{"formula": "Bi2YLi3", "sg": "P-3m1", "xc": "r2SCAN+rVV10", "density [g/cm³]": 6.53, "energy above competing phases [meV/atom]": -18, "cohesive energy [eV/atom]": 3.19}